Calculated properties

Compound, Symmetry, Functional, Remark, Energy of mixing from Cs2RbIrH6 and K2RbIrH6 in the Fm-3m structure [meV/atom]
CsKRbIrH₆, No. 216, RPA@r2SCAN, doubtful: the cell and its end members may not have kept one structure, 6.161